Computed values

| compound | space group | case | theory | lowest optical phonon frequency at Γ (imaginary shown as negative) [cm-1] |
|---|---|---|---|---|
| ZrPtSn | F-43m | -1.5% uniaxial strain along [001] | DFT-PBEsol | 169.3 |